Calculated properties

Calculations on monoclinic Eu2GeSe4 (P21/m) with r2SCAN+rVV10 yield a Se 4p orbital occupancy per atom of 4.5 and an occupied Se 4p band center relative to the valence band maximum of -3.67 eV.
Calculations on monoclinic PbCs2Se2S (C2/m) with r2SCAN+rVV10 yield a Cs 5p orbital occupancy per atom of 6.0, an occupied Cs 5p band center relative to the valence band maximum of -7.52 eV, a Pb 6s orbital occupancy per atom of 1.4, an occupied Pb 6s band center relative to the valence band maximum of -8.28 eV, a Pb 6p orbital occupancy per atom of 2.0 and a Se 4p orbital occupancy per atom of 4.9.
With r2SCAN+rVV10, we obtain for Rb6Au2H3Br (C2/m) a Br 4p orbital occupancy per atom of 5.8 and an occupied Br 4p band center relative to the valence band maximum of -3.37 eV.
With r2SCAN meta-GGA, we obtain for CmPt2 (Fd-3m) a Cm 6d orbital occupancy per atom of 2.2, an occupied Cm 6d band center relative to the Fermi level of -3.44 eV, a Cm 5f orbital occupancy per atom of 7.1, an occupied Cm 5f band center relative to the Fermi level of -3.69 eV, a Pt 5d orbital occupancy per atom of 8.9 and an occupied Pt 5d band centre relative to EF of -3.60 eV.
Calculations on Ba2NiCu3Si2 (P3m1) with r2SCAN meta-GGA yield a Si 3p orbital occupancy per atom of 3.8 and an occupied Si 3p band centre relative to EF of -3.12 eV.
Calculations on Li3FeV(PO4)2(OH)2 (P1) with r2SCAN+U yield a P 3p orbital occupancy per atom of 1.1, an occupied P 3p band center relative to the valence band maximum of -7.09 eV, an O 2p orbital occupancy per atom of 5.1 and an occupied O 2p band center relative to the valence band maximum of -4.82 eV.
With r2SCAN meta-GGA, we obtain for monoclinic Pt3FeSb8 (P2/m) a Sb 5p orbital occupancy per atom of 3.3 and an occupied Sb 5p band centre relative to EF of -3.42 eV.
With r2SCAN meta-GGA, we obtain for rhombohedral ZnRu2Y4 (R-3m) an Y 4d orbital occupancy per atom of 2.1, an occupied Y 4d band centre relative to EF of -1.77 eV, a Ru 4d orbital occupancy per atom of 7.6, an occupied Ru 4d band centre relative to EF of -1.73 eV, a Zn 3d orbital occupancy per atom of 9.9 and an occupied Zn 3d band centre relative to EF of -7.46 eV.
With r2SCAN+U, we obtain for K2Na2W3MoO12 (Amm2) a K 3p orbital occupancy per atom of 5.9, an occupied K 3p band centre relative to EF of -13.79 eV, a W 5d orbital occupancy per atom of 3.2, an occupied W 5d band centre relative to EF of -6.32 eV, a Mo 4d orbital occupancy per atom of 3.8 and an occupied Mo 4d band centre relative to EF of -4.72 eV.
With r2SCAN meta-GGA, we obtain for orthorhombic Y3La3Si4 (Amm2) a Si 3p orbital occupancy per atom of 3.0 and an occupied Si 3p band centre relative to EF of -2.29 eV.
With r2SCAN meta-GGA, we obtain for monoclinic InAu2Cu2 (C2/m) a Cu 3d orbital occupancy per atom of 9.8, an occupied Cu 3d band centre relative to EF of -2.74 eV, an Au 5d orbital occupancy per atom of 9.7, an occupied Au 5d band centre relative to EF of -5.05 eV, an In 5s orbital occupancy per atom of 1.3 and an occupied In 5s band centre relative to EF of -6.40 eV.
With r2SCAN meta-GGA, we obtain for half-Heusler BiNiY a Bi 6p orbital occupancy per atom of 3.7 and an occupied Bi 6p band center relative to the valence band maximum of -3.25 eV.
Calculations on tetragonal Pt2RhMg3 (P4/mmm) with r2SCAN meta-GGA yield a Rh 4d orbital occupancy per atom of 8.9, an occupied Rh 4d band centre relative to EF of -1.84 eV, a Pt 5d orbital occupancy per atom of 9.4 and an occupied Pt 5d band centre relative to EF of -3.30 eV.
Calculations on trigonal PaInTlBr6 (P-31c) with r2SCAN+rVV10 yield a Tl 6s orbital occupancy per atom of 2.0, an occupied Tl 6s band center relative to the valence band maximum of -5.15 eV, a Tl 6p orbital occupancy per atom of 0.7, an In 5s orbital occupancy per atom of 2.0, an occupied In 5s band center relative to the valence band maximum of -3.17 eV and an In 5p orbital occupancy per atom of 0.8.
Calculations on monoclinic Ca8B3N8 (C2/m) with r2SCAN meta-GGA yield a B 2p orbital occupancy per atom of 1.4, an occupied B 2p band centre relative to EF of -5.76 eV, a N 2p orbital occupancy per atom of 4.6 and an occupied N 2p band centre relative to EF of -4.25 eV.
Calculations on monoclinic AlCuNaF6 (C2/c) with r2SCAN+U yield a Cu 3d orbital occupancy per atom of 9.1, an occupied Cu 3d band center relative to the valence band maximum of -2.98 eV, an Al 3p orbital occupancy per atom of 0.5, an occupied Al 3p band center relative to the valence band maximum of -4.36 eV, a F 2p orbital occupancy per atom of 5.7 and an occupied F 2p band center relative to the valence band maximum of -3.13 eV.
With r2SCAN+rVV10, we obtain for Cs3NaTh2S6 (C2/m) a Cs 5p orbital occupancy per atom of 6.0, an occupied Cs 5p band center relative to the valence band maximum of -7.54 eV, a Th 6d orbital occupancy per atom of 2.2, a Th 5f orbital occupancy per atom of 0.6, an occupied Th 5f band center relative to the valence band maximum of -0.52 eV and a S 3p orbital occupancy per atom of 4.9.
Calculations on rhombohedral SnGaPd4Mn2 (R-3m) with r2SCAN meta-GGA yield a Ga 4p orbital occupancy per atom of 2.5, an occupied Ga 4p band centre relative to EF of -3.66 eV, a Sn 5s orbital occupancy per atom of 1.4, an occupied Sn 5s band centre relative to EF of -8.38 eV, a Sn 5p orbital occupancy per atom of 3.1 and an occupied Sn 5p band centre relative to EF of -3.80 eV.
Calculations on tetragonal SnLa8As5 (I-4) with r2SCAN+rVV10 yield a La 5d orbital occupancy per atom of 2.1, a La 4f orbital occupancy per atom of 0.2, an occupied La 4f band centre relative to EF of -1.78 eV, a Sn 5s orbital occupancy per atom of 1.3, an occupied Sn 5s band centre relative to EF of -7.09 eV and a Sn 5p orbital occupancy per atom of 2.9.
With r2SCAN meta-GGA, we obtain for cubic IrCeNaH6 (F-43m) a Ce 5d orbital occupancy per atom of 1.8, an occupied Ce 5d band centre relative to EF of -5.15 eV, a Ce 4f orbital occupancy per atom of 1.4, an occupied Ce 4f band centre relative to EF of -0.58 eV, an Ir 5d orbital occupancy per atom of 8.0 and an occupied Ir 5d band centre relative to EF of -5.10 eV.
With r2SCAN meta-GGA, we obtain for orthorhombic InAg6Mg (Amm2) an Ag 4d orbital occupancy per atom of 9.8, an occupied Ag 4d band centre relative to EF of -5.16 eV, an In 5s orbital occupancy per atom of 1.4, an occupied In 5s band centre relative to EF of -6.21 eV, an In 5p orbital occupancy per atom of 2.9 and an occupied In 5p band centre relative to EF of -3.31 eV.
With r2SCAN meta-GGA, we obtain for rhombohedral Ag6SbF12 (R-3) an Ag 4d orbital occupancy per atom of 9.8, an occupied Ag 4d band centre relative to EF of -1.47 eV, a Sb 5s orbital occupancy per atom of 0.6, an occupied Sb 5s band centre relative to EF of -10.80 eV, a Sb 5p orbital occupancy per atom of 0.8 and an occupied Sb 5p band centre relative to EF of -7.66 eV.
With r2SCAN meta-GGA, we obtain for triclinic W2V4Ti (P1) a Ti 3d orbital occupancy per atom of 2.9, an occupied Ti 3d band centre relative to EF of -1.44 eV, a V 3d orbital occupancy per atom of 3.9, an occupied V 3d band centre relative to EF of -1.48 eV, a W 5d orbital occupancy per atom of 5.1 and an occupied W 5d band centre relative to EF of -2.16 eV.
With r2SCAN+U+rVV10, we obtain for monoclinic InMnCaBr5 (C2/c) a Mn 3d orbital occupancy per atom of 5.2, an occupied Mn 3d band center relative to the valence band maximum of -3.52 eV, an In 5s orbital occupancy per atom of 2.0, an occupied In 5s band center relative to the valence band maximum of -2.05 eV, an In 5p orbital occupancy per atom of 0.8 and a Br 4p orbital occupancy per atom of 5.6.